Calculated properties

With r²SCAN+rVV10, we obtain for a film of YSb (100) [Fm-3m] on Sb (0001) [R-3m] a work of separation of 0.492 J/m^2, a shortest nearest-neighbour distance across the interface of 3.23 Å and a V_CPD of -0.211 eV.
Calculations on a film of SiO2 (01-11) [P3221] on C (110) [Fd-3m] with r²SCAN+rVV10 yield a work of separation of 1.58 J/m^2 and a shortest nearest-neighbour distance across the interface of 1.41 Å.
With r²SCAN+rVV10, we obtain for a film of LaAlO3 (0001) [R-3c] on WS2 (0001) [P63/mmc] a work of separation of 0.365 J/m^2, a shortest nearest-neighbour distance across the interface of 2.93 Å and an interface dipole of -0.110 eV.
Calculations on Pm-3m SrTiO3(110) on P-4m2 Ga2AsP(100) [zincblende (110)] with r²SCAN+rVV10 yield a work of separation of 1.27 J/m^2, a shortest nearest-neighbour distance across the interface of 1.97 Å and an interface dipole of -1.48 eV.
With r²SCAN+rVV10, we obtain for a film of BN (0001) [P63/mmc] on CdCl2 (0001) [R-3m], fit 2 a work of separation of 0.259 J/m^2, a shortest nearest-neighbour distance across the interface of 3.37 Å and an interface dipole of -0.0233 eV.
Calculations on a film of Zr3GeO8 (001) [I-42m] on MgI2 (0001) [P-3m1] with r²SCAN+rVV10 yield a work of separation of 0.257 J/m^2 and a shortest nearest-neighbour distance across the interface of 3.41 Å.
Calculations on I4/mmm BaO2(001) on I4/mmm SrO2(001) with r²SCAN+rVV10 yield a work of separation of 0.434 J/m^2, a shortest nearest-neighbour distance across the interface of 2.48 Å and an interface dipole of -0.0167 eV.
Calculations on a film of Ru (0001) [P63/mmc] on Si3N4 (10-10) [P63/m] with r²SCAN+rVV10 (remark: this method failed a lab check: work of separation) yield a work of separation of 2.77 J/m^2.
Calculations on a film of WN (10-10) [P-6m2] on ZrO2 (001) [P42/nmc], fit 2 with r²SCAN+rVV10 (remark: this method failed a lab check: work of separation) yield a work of separation of 0.390 J/m^2.
Calculations on a film of SrF2 (110) [Fm-3m] on ZnCl2 (010) [Pna21] with r²SCAN+rVV10 yield a work of separation of 0.640 J/m^2, a shortest nearest-neighbour distance across the interface of 1.96 Å and an interface dipole of -2.90 eV.
With r²SCAN+rVV10, we obtain for the TaNiTe5 bilayer (remark: this method failed a lab check: work of separation) a work of separation of 0.350 J/m^2.
Calculations on a film of SrTiO3 (110) [Pm-3m] on MoO3 (100) [Pnma] with r²SCAN+rVV10 yield a work of separation of 0.343 J/m^2, a shortest nearest-neighbour distance across the interface of 2.70 Å and an interface dipole of -0.276 eV.
Calculations on P63mc GaN(10-10) on Pmc21 AlInN2(010) [wurtzite (10-10)] with r²SCAN+rVV10 yield a work of separation of 3.75 J/m^2, a shortest nearest-neighbour distance across the interface of 1.96 Å and an interface dipole of 0.524 eV.
Calculations on P4/nmm SnO(001) on P-31m SrSb2O6(10-12) with r²SCAN+rVV10 yield a work of separation of 0.627 J/m^2, a shortest nearest-neighbour distance across the interface of 1.98 Å and an interface dipole of -0.621 eV.
With r²SCAN+rVV10, we obtain for a film of Li2O (111) [Fm-3m] on GaN (111)A [F-43m] a work of separation of 2.69 J/m^2, a shortest nearest-neighbour distance across the interface of 1.86 Å and an interface dipole of -2.25 eV.
With r²SCAN+rVV10, we obtain for a film of SrHfO3 (101) [Pnma] on Sr2TiO4 (001) [I4/mmm] a work of separation of 2.96 J/m^2, a shortest nearest-neighbour distance across the interface of 2.11 Å and an interface dipole of 2.24 eV.
With r²SCAN+rVV10, we obtain for a film of CdTe (110) [F-43m] on ScAuSn (110) [F-43m] a work of separation of 1.52 J/m^2, a shortest nearest-neighbour distance across the interface of 2.75 Å and an interface dipole of -0.209 eV.
With r²SCAN+rVV10, we obtain for a film of NbP (101) [I41md] on Ge (111) [Fd-3m], fit 3 (remark: this method failed a lab check: work of separation) a work of separation of 1.94 J/m^2.
Calculations on a film of LiF (100) [Fm-3m] on Li2AgSb (100) [F-43m] with r²SCAN+rVV10 yield a work of separation of 0.446 J/m^2, a shortest nearest-neighbour distance across the interface of 1.82 Å and an interface dipole of -0.751 eV.
Calculations on a film of Y2Ge2O7 (100) [P43212] on LaSb5O12 (10-11) [R-3m] with r²SCAN+rVV10 yield a work of separation of 1.60 J/m^2, a shortest nearest-neighbour distance across the interface of 1.93 Å and an interface dipole of 0.108 eV.
Calculations on a film of Pt2Si (101) [I4/mmm] on MnIr (110) [P4/mmm] with r²SCAN+rVV10 yield a work of separation of 3.54 J/m^2, a shortest nearest-neighbour distance across the interface of 2.46 Å and a V_CPD of 0.122 eV.
With r²SCAN+rVV10, we obtain for a film of Au (100) [Fm-3m] on BaMg2Sb2 (10-11) [P-3m1], fit 3 (remark: this method failed a lab check: work of separation) a work of separation of 1.33 J/m^2.
Calculations on a film of Ca3PN (100) [Pm-3m] on Ca4P2O (001) [I4/mmm], fit 2 with r²SCAN+rVV10 yield a work of separation of 1.22 J/m^2, a shortest nearest-neighbour distance across the interface of 2.21 Å and an interface dipole of 0.109 eV.
Calculations on a film of MgAg (100) [Pm-3m] on CaO (100) [Fm-3m] with r²SCAN+rVV10 (remark: this method failed a lab check: work of separation) yield a work of separation of 1.47 J/m^2.
Calculations on R-3m NaYS2(10-14) on R-3m NaHoS2(10-14) with r²SCAN+rVV10 yield a work of separation of 1.27 J/m^2, a shortest nearest-neighbour distance across the interface of 2.73 Å and an interface dipole of -0.111 eV.
With r²SCAN+rVV10, we obtain for a film of Bi12GeO20 (100) [I23] on Bi4Ge3O12 (100) [I-43d], fit 2 a work of separation of 0.993 J/m^2, a shortest nearest-neighbour distance across the interface of 1.82 Å and an interface dipole of -0.895 eV.
With r²SCAN+rVV10, we obtain for a film of WC (10-11) [P-6m2] on Co (10-11) [P63/mmc], fit 2 a work of separation of 4.63 J/m^2, a shortest nearest-neighbour distance across the interface of 2.09 Å and a V_CPD of -0.682 eV.
Calculations on P6/mmm TiB2(0001) on F-43m GaP(110) with r²SCAN+rVV10 (remark: this method failed a lab check: work of separation) yield a work of separation of 3.57 J/m^2.
With r²SCAN+rVV10, we obtain for a film of Al2O3 (01-12) [R-3c] on TeO3 (01-12) [R-3c] a work of separation of 2.03 J/m^2, a shortest nearest-neighbour distance across the interface of 1.70 Å and an interface dipole of -3.08 eV.
With r²SCAN+rVV10, we obtain for P63/mmc WSe2(0001) on R-3c Ga2O3(0001) a work of separation of 0.455 J/m^2, a shortest nearest-neighbour distance across the interface of 2.90 Å and an interface dipole of -0.740 eV.
With r²SCAN+rVV10, we obtain for a film of GaSb (110) [F-43m] on SiGe (110) [F-43m] a work of separation of 1.47 J/m^2, a shortest nearest-neighbour distance across the interface of 2.37 Å and an interface dipole of -0.501 eV.
With r²SCAN+rVV10, we obtain for P63mc BeO(0001)B on Fm-3m Li2O(111), fit 2 a work of separation of 1.83 J/m^2, a shortest nearest-neighbour distance across the interface of 1.52 Å and an interface dipole of 1.02 eV.